hexagonal Nb<sub>2</sub>AlC(0001)/trigonal SrSb<sub>2</sub>O<sub>6</sub>(11-20) interface / r2SCAN+rVV10 (remark: this method failed a lab check: work of separation) / separation work: 4.48 J m-2